Compound  Symmetry  System  Theory  Remark  Result
a single Ti adatom on Cu(110)  -  -  transition-state theory on PBEsol with r²SCAN+rVV10's prefactor  the same calculation in r2SCAN+rVV10 missed its lab check on barriers; the adatom is metastable, as it's lower once it enters or rearranges the surface  surface-diffusion hop rate per path, second-lowest-barrier direction, 25 °C 5.2e-17 s⁻¹; surface-diffusion hop rate per path, second-lowest-barrier direction, 100 °C 3.5e-11 s⁻¹; surface-diffusion hop rate per path, second-lowest-barrier direction, 250 °C 0.00015 s⁻¹; surface-diffusion hop rate per path, second-lowest-barrier direction, 400 °C 0.72 s⁻¹
amorphous HfO2 with 6.7 OH per nm²  -  tetrakis(dimethylamido)hafnium adsorbed on a full inhibitor layer of hexanethiol (bound by HexSH + OH* → C6H13S* + H2O; 4.2 per nm²), less one molecule per cell,, 1.19 nm² cell  transition-state theory on HSE06-D3(BJ)//r²SCAN+rVV10  not checked against measurements; one patch of a glass that a learned potential made; the reference layer relaxed to a lower form; with estimated vibrations  activation energy of non-dissociative desorption at 250 °C (Arrhenius) 0.69 eV; decadic logarithm of the molecular desorption rate constant in s⁻¹ at 150 °C 10.8; decadic logarithm of the molecular desorption rate constant in s⁻¹ at 250 °C 12.4
4H-carborundum  -  C-on-Si antisite paired with O replacing C (C_{Si}–O_{C}), 4H polytype, charge 0, on the Si site with 4 C at 1.88 to 1.89 Å and the C site with 4 Si at 1.88 to 1.90 Å, atom: C with 3 C at 1.60 to 1.61 Å, part of the defect  r²SCAN ΔSCF  such values missed their lab check  C 1s core-level shift with respect to the site-averaged pristine bulk value 1.04 eV; initial-state contribution to the C 1s core-level shift relative to the average over C sites in the perfect crystal 1.68 eV; core-hole screening component of the C 1s XPS chemical shift with respect to the mean over carbon sites in the defect-free crystal -0.64 eV
Cu2O(100) with 5.6 bridging OH per nm² (a model of copper's native oxide)  -  reaction O-H* + Ru(tmm)(CO)3 → O-Ru(CO)3(tmm·H)* (Ru(tmm)(CO)3 = tricarbonyl(trimethylenemethane)ruthenium) at a full inhibitor layer of aniline (bound by aniline + OH* → C6H6N* + H2O; 4.2 per nm²), less one molecule per cell,, 1.43 nm² cell, gas at 10 Pa  transition-state theory on r²SCAN+rVV10  not checked against measurements; from a constrained structure, not a true saddle; the product can fall back, so it assumes a further step that takes 1 s; with estimated vibrations  log10 of the site-normalised net rate (s⁻¹) at 150 °C, parallel reactions not considered -18.3; log10 of the site-normalised net rate (s⁻¹) at 250 °C, parallel reactions not considered -17.5; log10 of the site-normalised net rate (s⁻¹) at 350 °C, parallel reactions not considered -16.9
bimolecular surface reaction of Al(CH₃)₃ and MoOF₄ adsorbates to Al(CH₃)₃F and MoOF₃ adsorbates on the (110) face of molybdenum  -  -  optB88-vdW//rev-vdW-DF2  this method puts whole depositions too far uphill  energy of reaction with all species adsorbed separately -0.50 eV
isolated neutral Cl–Cu atom pair  -  lowest electronic state found, the interaction energy over the bare nuclei's repulsion  scalar-relativistic r²SCAN  not checked against measurements  Coulomb screening factor for atoms 0.5 Å apart 0.0667; Coulomb screening factor for atoms 0.6 Å apart 0.0440; Coulomb screening factor for atoms 0.7 Å apart 0.0280; Coulomb screening factor for atoms 0.8 Å apart 0.0182; Coulomb screening factor for atoms 0.9 Å apart 0.0122; Coulomb screening factor for atoms 1 Å apart 0.00836
gaseous NiHF⁻  -  doublet, anion of: fluorohydridonickel  ωB97X-D3(BJ)  -  harmonic frequency ω_1 (of 3 modes, lowest first) 369 cm-1; harmonic frequency ω_2 (of 3 modes, lowest first) 494 cm-1; harmonic frequency ω_3 (of 3 modes, lowest first) 1626 cm-1
H interstitial at Si₃N₄/polar Al₀.₂₅Ga₀.₇₅N interfaces  -  1.2 Å into the Al0.25Ga0.75N from interface 1, the metal face, (0001), of Al0.25Ga0.75N against Si3N4, bonded to 1 N at charge +1, bonded to 2 Al + 1 Ga at charge -1  HISS  one site in one model; its depth differs with its charge; the same calculation in HSE06 missed its lab check  trap energy ET − EV for the +1/-1 transition, with respect to the Al₀.₂₅Ga₀.₇₅N valence band 3.51 eV
amorphous Si₃N₄ with surface densities of 4.3 NH₂ and 4.3 NH per nm²  -  reaction N-H* + AlMe2(OiPr) → N-AlMe(OiPr)* + CH4 (AlMe2(OiPr) = isopropoxodimethylaluminium), 1.16 nm² cell, gas at 10 Pa  transition-state theory on r²SCAN+rVV10  this method missed its lab check on sticking probabilities; its edge-sharing tetrahedra may be unusually reactive; one patch of a glass that a learned potential made; the slab has a lower form; with estimated vibrations  log10 of the site-normalised net rate (s⁻¹) at 150 °C, parallel reactions not considered -1.9; log10 of the site-normalised net rate (s⁻¹) at 250 °C, parallel reactions not considered 1.0; log10 of the site-normalised net rate (s⁻¹) at 350 °C, parallel reactions not considered 1.9; log10 of the site-normalised net rate (s⁻¹) at 450 °C, parallel reactions not considered 1.3
iridium monosilicide (IrSi)  Pnma, orthorhombic  O at an interstitial site (Oᵢ), another low site, O next to 2 Si and 1 Ir, 1.39 Å from the nearest ideal Si site  r2SCAN meta-GGA  -  energy quantum of the softest of the three localised oxygen vibrations with the host held fixed 34 meV; intermediate ħω of the three localized O modes in a rigid host lattice 82 meV; vibrational quantum hν of O in a rigid host (stiffest of three modes) 98 meV
alpha-Al2O3  R-3c  interstitial C, charge +2, atom: Al with 5 O at 1.84 to 2.04 Å and 1 C at 1.98 Å, 2.0 Å from the defect  HSE06 ΔSCF on r²SCAN geometries  such values missed their lab check, which had only other elements; metastable, as the same atoms form a lower defect  EB(Al 2p) − EB(Al 2p, perfect crystal) 0.34 eV
reaction Ni(Cp)* → Ni(cyclo[CCHCHCHCH])* + H* on Al/Ni-terminated NiAl(110)  -  -  harmonic transition-state theory on rev-vdW-DF2  this method missed its lab check on barriers  log10(kf/s⁻¹) at 200 °C -6.2; log10(kf/s⁻¹) at 300 °C -2.9; log10(kf/s⁻¹) at 400 °C -0.6; common logarithm of the rate constant of the back reaction in s⁻¹ per site, at 300 °C and unit coverages 5.7
aqueous conversion of [VO(C6H5O2)(OH)(H2O)2]⁺ (octahedral, singlet, ligand bound by 1 phenolic O and 1 phenolic OH, protonated at coordinated phenolic O) to [VO(C6H5O2)(OH)(H2O)3]⁺ (octahedral, singlet, ligand bound by 1 phenolic O, protonated at phenolic O)  -  balanced by liquid water; ligand, in any protonation state: catecholate  ωB97M-V/SMD//B3LYP-D4 with 12 explicit outer waters and a learned potential's vibrations  not checked against measurements; unsure by about 10 kJ/mol  standard Gibbs energy change (ΔG°, 25 °C) 23.0 kJ mol⁻¹
the reaction O2* → 2 O* on Ni/Si-terminated NiSi(010) (axes b < a < c)  -  -  harmonic transition-state theory on optB88-vdW//rev-vdW-DF2  the same calculation in rev-vdW-DF2 missed its lab check on barriers; it probably has a faster way to split; no saddle was found on the path  log10(kf/s⁻¹) at 200 °C 13.0; log10(kf/s⁻¹) at 300 °C 13.1; log10(kf/s⁻¹) at 400 °C 13.1; common logarithm of the rate constant of the back reaction in s⁻¹ per site, at 300 °C and unit coverages -22.5; log10 of the reactive sticking coefficient at 300 °C 0.0
TaBr* + NH* formation from Ta(NH)Br* on the (101̄1) plane of ε-TaN with a terminating N layer  -  -  harmonic transition-state theory on RPBE//rev-vdW-DF2  the saddle has no imaginary mode on a rigid slab  log10(kf/s⁻¹) at 200 °C 2.7; log10(kf/s⁻¹) at 300 °C 4.5; log10(kf/s⁻¹) at 400 °C 5.7; common logarithm of the rate constant of the back reaction in s⁻¹ per site, at 300 °C and unit coverages 7.4
zirconium trialuminide (Al₃Zr)  I4/mmm, tetragonal  0.2 at.% excess Zr, D023 structure  RPBE + transition-state theory with r²SCAN vibrations  the same calculation in r2SCAN missed its lab check on diffusion in compounds; a lower path may exist  in-plane (basal) diffusion activation energy Q of Zr at 300 °C (net atomic transport, not tracer) 2.10 eV; lg(D⊥c/(cm²/s)) of Zr, net-transport non-tracer diffusivity, T = 100 °C -33.0; lg(D⊥c/(cm²/s)) of Zr, net-transport non-tracer diffusivity, T = 300 °C -23.1; lg(D⊥c/(cm²/s)) of Zr, net-transport non-tracer diffusivity, T = 400 °C -20.4
gaseous AlCl2(hmds)  -  hmds: bis(trimethylsilyl)amido  PBE0-D3(BJ)  -  r(Al-Cl) between the central atom and the ligand 2.090 Å; r(Al-N) between the central atom and the ligand 1.769 Å; IAO partial charge of the central Al atom 1.09 e; q_Bader(Al), central atom 2.43 e
O_i defect in amorphous In-Ga-Zn oxide, cation ratio In:Ga:Zn = 1:3:6  -  at a site where it rests at charge 0 as a peroxide ion, with O bonded to Zn at 1.97 Å, In at 2.19 Å, and O bonded to Ga at 1.86 Å, Zn at 2.13 Å, Zn at 2.23 Å  HSE06 (relaxed in HSE06)  a learned potential made the glass; not checked against measurements, and a related check on crystals missed; one site in one model; a lower form of another sort isn't counted  effective correlation energy U_eff -0.99 eV
SiO₂ (amorphous)  -  reaction Si-O + H2 → Si-H + H-O of one molecule with one Si-O bond, at one 1.62 Å bond picked as typical, with the attacked Si bonded to 4 O, and the leaving O to 2 Si at an angle of 139° to the bond, with the molecule beside it, before it reacts  r²SCAN+rVV10  a learned potential made the glass  distance between the attacked Si and the leaving O 1.62 Å; internuclear distance r between the target silicon and the molecule's hydrogen atom that attacks it 3.26 Å; attacking hydrogen–transferred hydrogen separation 0.74 Å; distance between the leaving O and the transferred H 2.69 Å
gaseous MoCl2  -  name: molybdenum dichloride  binary-encounter-Bethe (BEB) theory on Hartree-Fock orbitals with an ωB97M-V threshold  not checked against measurements; Hartree-Fock's electronic state may differ from DFT's  total electron-impact ionization cross section at the peak 11.1 Å²; energy of the electron-impact ionisation cross-section maximum 70 eV
gaseous MgCp(SH)  -  name: (cyclopentadienyl)(sulfanyl)magnesium  ωB97M-V without VV10//ωB97X-D3(BJ)  -  μ_tot 2.59 D
amorphous In-Ga mixed oxide with a molar In-to-Ga ratio of 3:1  -  In atom (bonded to 6 O at 2.10 to 2.48 Å), defect-free, quenched sample 2  HSE06 on r²SCAN geometries  such values missed their lab check, which had only other elements; a learned potential made the glass  quadrupole coupling constant C_Q of ¹¹⁵In 242 MHz
carbon (C)  Fd3̄m, cubic  substitutional As paired with a single vacancy (As_{C}–V_{C}), charge 0, spin 1/2, about C2h symmetry, nucleus: C with 4 C at 1.53 to 1.55 Å, 2.44 Å from the atom with the most spin, mean of 4 alike  HSE06 hybrid DFT  -  A_iso(¹³C) 5.87 MHz; dipolar part of the ¹³C hyperfine interaction, (A∥ − A_iso)/2 2.13 MHz; Voronoi atomic spin population ρ 0.014 electrons; s-orbital spin population in the atom's PAW sphere 0.001 electrons; l = 1 component of the spin population in the atom's PAW sphere 0.009 electrons
diamond-cubic germanium  Fd3̄m, cubic  substitutional Pb (Pb_{Ge}), neutral  PBEsol (partly with r²SCAN force constants) + T-matrix  not checked against measurements; the host's gap nearly or wholly closes in this functional  phonon-scattering resonance frequency f_res 1.4 THz